Calculated properties

MnVO₄ (space group Cmcm, #63), double counting: following, bands: pbesol, kelvin: 600 | PBEsol+DMFT at 600 K, paramagnetic | gap of the paramagnet by DMFT 1.0 eV | paramagnet's largest lasting local moment along one axis by DMFT 3.85 μB | largest instantaneous local moment along one axis by DMFT 3.94 μB
alpha-Co₂P₂O₇ (space group P2₁/c, #14), double counting: following, bands: pbesol, kelvin: 600 | PBEsol+DMFT at 600 K, paramagnetic | gap of the paramagnet by DMFT 5.22 eV | paramagnet's largest lasting local moment along one axis by DMFT 2.89 μB | largest instantaneous local moment along one axis by DMFT 2.91 μB
MgNiAs2O6 (space group P1), double counting: following, bands: r2scan, kelvin: 600 | r²SCAN+DMFT at 600 K, paramagnetic | gap of the paramagnet by DMFT 5.1 eV | paramagnet's largest lasting local moment along one axis by DMFT 1.89 μB | largest instantaneous local moment along one axis by DMFT 1.92 μB